Task: estimate the r²SCAN result for the Sr_Te–Te_Sr double antisite in SrTeO3 (P21/c) (charge: 0).
Answer: formation energy of a close antisite pair 3.20 eV

Q: What does r²SCAN+U give for the Cl_O–O_Cl double antisite in Mn2(PO4)Cl (Pna21) (charge: 0)?
A: The formation energy of a close antisite pair is 3.50 eV.

Task: estimate the r²SCAN result for the Bi_Si–Si_Bi double antisite in Bi2SiO5 (Cmc21) (charge: 0).
Answer: formation energy of a close antisite pair 2.32 eV

Task: estimate the r²SCAN result for Fe and Ti on each other's sites in Heusler Fe2TiSn (Fm-3m) (charge: 0).
Answer: formation energy of a close antisite pair 0.89 eV